Calculated properties

## trigonal Ta2C (tantalum hemicarbide) (#164), vacancy-mediated migration of rhenium, occupying the Ta lattice site, associated with a missing Ta atom
optB86b-vdW on r2SCAN geometries results
remark: not checked against measurements; a structure wasn't relaxed in its final electronic state
solute–vacancy binding enthalpy at 0 K (positive when the pair is bound): 0.24 eV

## hexagonal ZrB2 (zirconium diboride) (#191), vacancy-mediated migration of titanium, occupying the Zr lattice site, associated with a missing Zr atom
RPBE on r2SCAN geometries results
remark: not checked against measurements; may not be converged with the cell's size
solute–vacancy binding enthalpy at 0 K (positive when the pair is bound): 0.05 eV